Calculated properties

crystal	space group	case	method	remark	result
second transition state in the aqueous cleavage of the Hf-O bond of HfF3-OSi(OH)3 (a cluster model of a silicate of Hf) by H2O2 (keeping its O-O bond)	-	3 further explicit waters, etchant at 1 mol/L, a path on which the metal first binds the new group; at this point: 2 H transfers	B3LYP-D4/C-PCM	-	Hf-O distance (bond to the leaving group) 2.212 Å; magnitude of the imaginary frequency 558 cm-1
Al(Me-amd) adsorbed on Al/Ni-terminated NiAl(110)	-	Me-amd: N,N'-dimethylacetamidinate	rev-vdW-DF2	this method missed its lab check	formation energy (against Al(s), CH4(g), NH3(g) and H2(g)) 2.31 eV
P_In point defect in suspended monolayer InSe	-	-	r²SCAN+rVV10	not checked against measurements	formation energy when neutral (from black P and solid In) 2.46 eV
decomposition of surface-bound CH4 to surface-bound CH3 and hydrogen adatom on Rh(211)	-	-	rev-vdW-DF2	not checked against measurements	reaction energy (each species adsorbed separately) -0.29 eV
YNiP	P63/mmc	relaxed using the r2SCAN functional	LAK + Boltzmann transport with a constant mean free path	the same calculation in r2SCAN missed its lab check	ordinary weak-field Hall coefficient at 295 K (negative if electron-like) (field along a) -2.88 ×10⁻¹⁰ m³/C; ordinary weak-field Hall coefficient at 295 K (negative if electron-like) (field along c) 6.97 ×10⁻¹⁰ m³/C; ordinary weak-field Hall coefficient at 295 K (negative if electron-like) (averaged over directions) 0.405 ×10⁻¹⁰ m³/C
Sr-doped m-HfO2 (P21/c), 3.12 cat% Sr, with 1.56% compensating O vacancies	-	lattice-matched to the polar phase's (001) plane under -1% biaxial strain, own minimum-energy orientation, cation disorder from a single Hf31SrO63 SQS	r²SCAN+rVV10	-	mean Bader charge of Sr 1.59 e; mean Bader charge of Hf 2.71 e; mean Bader charge of O -1.36 e
Si(100)-(2×1), with one Cl on each dimer atom	-	etch step (*Si)2(*SiCl)SiCl + H2O(g) + H2O(g) → (*Si)2(*SiCl)Si(OH) + HCl(g) + H2O(g) (H2O replacing Cl, with a second H2O as the proton's relay), 1.18 nm² cell	r²SCAN+rVV10	this method missed its lab check on barriers	activation barrier (from the adsorbed state) 0.16 eV; transition-state energy (relative to the separated reactants) -0.40 eV; reverse barrier (from the adsorbed products) 0.34 eV; overall barrier (largest rise from any state to a later one, desorption included) 0.85 eV
ferroelectric orthorhombic ZrO2	-	substitutional F impurity at the O site, 4a site coordinated by 3 Zr and 1 O, average neighbour distance 2.23 Å, with elemental reservoirs	r²SCAN with HSE06 band edges	not checked against measurements	formation energy with Fermi level in mid gap -1.09 eV; most stable charge with Fermi level in mid gap 1 e
the transition state of the gas-phase protolysis TiI4 + N2H4 → Ti(NH2NH)I3 + HI	-	singlet path, step 1 of 2	ωB97X-D3(BJ)	-	magnitude of the imaginary frequency 18 cm-1; I-H distance (additional bond between the two reactants) 2.34 Å; I-H Mayer bond order (additional bond between the two reactants) 0.27; total Hirshfeld charge on the first reactant's atoms -0.38 e
F-terminated α-quartz SiO2(0001) (9.7 F/nm²)	-	etch step (*O)SiF3 + CF2(g) → SiF3-CF2-*O (CF2 inserting into the Si-O back bond; once the site has reacted with 1 HF), 1.44 nm² surface cell	r²SCAN+rVV10	this method missed its lab check on barriers	activation barrier (from the adsorbed state) 1.09 eV; transition-state energy (relative to the separated reactants) 0.83 eV; reverse barrier 1.48 eV; overall barrier (largest rise from any state to a later one) 1.09 eV
gas-phase reaction Ru(dmpd)2 + Si(OH)4 → Ru(OSi(OH)3)(dmpd) + Hdmpd	-	second reactant: a molecular model of a silanol, in a model with no Si-H; surface modeled: silica; Hdmpd: 2,4-dimethyl-1,3-pentadiene, dmpd: 2,4-dimethylpentadienyl	transition-state theory with Eckart tunneling on ωB97M-V//ωB97X-D3(BJ)	not checked against measurements; part of the path wasn't followed, so the barrier may be higher	log10 of the rate constant in cm³ molecule⁻¹ s⁻¹ (100 °C, high-pressure limit) -24.0; log10 of the rate constant in cm³ molecule⁻¹ s⁻¹ (200 °C, high-pressure limit) -22.2; log10 of the rate constant in cm³ molecule⁻¹ s⁻¹ (300 °C, high-pressure limit) -21.1; log10 of the rate constant in cm³ molecule⁻¹ s⁻¹ (400 °C, high-pressure limit) -20.3
e + Ir(CO)4 → CO + Ir(CO)3+ + 2e (dissociative ionization, gas phase)	-	-	B2GP-PLYP-D3(BJ)//ωB97X-D3(BJ)	not checked against measurements	thermochemical threshold energy at 0 K 9.18 eV
bare Cu(111) surface	-	reaction Hf(OtBu)4 → C16H35HfO4* + H* (by C-H scission; Hf(OtBu)4 = tetrakis(tert-butoxo)hafnium) at a full inhibitor layer of acetylacetone (enol) (bound by Hacac → C5H7O2* + ½ H2; 2.7 per nm²), A = 1.48 nm², P = 10 Pa	transition-state theory on r²SCAN+rVV10	not checked against measurements; assumes that the H is carried off; the inhibitors move aside, over an unknown barrier; with estimated vibrations	log10 of the net rate per site in s⁻¹, ignoring competing reactions (150 °C) -12.1; log10 of the net rate per site in s⁻¹, ignoring competing reactions (250 °C) -10.9; log10 of the net rate per site in s⁻¹, ignoring competing reactions (350 °C) -10.0
SiHI3 on Si-terminated TaSi2(10-12)	-	-	optB88-vdW//rev-vdW-DF2	the same calculation in rev-vdW-DF2 missed its lab check on binding energies	harmonic free energy of adsorption at 10 Pa (200 °C) 0.55 eV; harmonic free energy of adsorption at 10 Pa (300 °C) 0.81 eV; harmonic free energy of adsorption at 10 Pa (400 °C) 1.08 eV
amorphous Al2O3 with 7.2×10¹⁴ OH/cm²	-	reaction [C2H5O]* + Mo(PhEt)2 → [C2H5O]Mo(PhEt)* + PhEt (Mo(PhEt)2 = bis(ethylbenzene)molybdenum) at a full inhibitor layer of ethanol (bound by EtOH + OH* → C2H5O* + H2O; 5.4 per nm²), A = 1.11 nm², P = 10 Pa	transition-state theory on optB88-vdW//r²SCAN+rVV10	not checked against measurements; an unconfirmed saddle; one patch of a glass that a learned potential made; the slab has a lower form; with estimated vibrations	log10 of the reaction probability per collision (250 °C) -23.8
antipolar orthorhombic (Pbca) ZrO2 with Ca on 6.25% of the cation sites and compensating vacancies on 3.12% of the O sites	-	stress-free, one quasi-random Zr30Ca2O62 cell	r2SCAN meta-GGA	not checked against measurements; the polar phase is strongly distorted	energy relative to the polar Pca21 phase -12.0 meV per formula unit
aqueous equilibrium [Bi(NH3)(H2O)7]³⁺ ⇌ [Bi(NH3)(OH)(H2O)5]²⁺ + H2O + H⁺	-	-	ωB97M-V/C-PCM//B3LYP-D4 with no outer waters and a literature proton hydration energy	the same calculation in ωB97M-V/SMD missed its lab check	pKa at 25 °C -8.4
BeO (wurtzite)	-	stress-free, single domain	DFT (PBEsol)	not checked against measurements	piezoelectric constant d33 1.0 pm/V; piezoelectric constant d31 -0.6 pm/V; piezoelectric constant d15 -0.6 pm/V; piezoelectric constant d33,f of a clamped film (along c) 0.78 pm/V
gas-phase reaction V(OH)4 → V(OH)3 + OH	-	-	a collision-limit estimate on r²SCAN-D4//PBE0-D3(BJ)	not checked against measurements	log10 of an upper bound on the high-pressure rate constant in s⁻¹ (200 °C) -25.8; log10 of an upper bound on the high-pressure rate constant in s⁻¹ (300 °C) -18.0; log10 of an upper bound on the high-pressure rate constant in s⁻¹ (400 °C) -12.5
wurtzite GaN doped with 8.33% La on the cation sites	-	zero stress, single Ga44La4N48 SQS, monodomain state	DFT-LDA	not checked against measurements	piezoelectric constant e33 0.99 C/m²; piezoelectric constant e31 -0.53 C/m²; piezoelectric constant e15 -0.40 C/m²; piezoelectric constant e31,f of a clamped film -0.84 C/m²
isolated F atom on suspended monolayer h-BN with one B monovacancy	-	-	r²SCAN+rVV10	only between two bound sites, not for getting free; leaving the opening costs more	zero-point correction to the barrier to pass through the sheet from where it lands 0.00 eV
In-Ga-Zn oxide (amorphous, 4:1:1 metal atomic ratio)	-	O atom (bonded to 3 In and 1 Zn; 3.10 Å from the defect) at interstitial H (charge -1; as H on metal; nearest metals In at 1.9 Å, In at 2.2 Å, In at 2.5 Å, In at 2.6 Å and Zn at 3.2 Å)	r2SCAN meta-GGA	not checked against measurements; a learned potential made the glass; usually not the lowest form at this charge; includes a lasting rearrangement of the glass; without the cell's charged background, about 0.2 eV higher per unit of positive charge; with the core hole its sign may differ	initial-state O 1s binding-energy shift (relative to its element's mean in the defect-free film) 0.13 eV; initial-state O 1s binding-energy shift (relative to the same atom without the defect) 0.07 eV
Ta adatom on Al-terminated Al3Ta(110)	-	-	RPBE//rev-vdW-DF2	the same calculation in rev-vdW-DF2 missed its lab check	formation energy (against Ta(s)) 2.03 eV
an isolated pair of neutral Ru and W atoms	-	lowest electronic state found, head-on collision, by centre-of-mass energy	scalar-relativistic r²SCAN	not checked against measurements	distance of closest approach (at 300 eV) 0.941 Å; distance of closest approach (at 1000 eV) 0.717 Å; distance of closest approach (at 3000 eV) 0.528 Å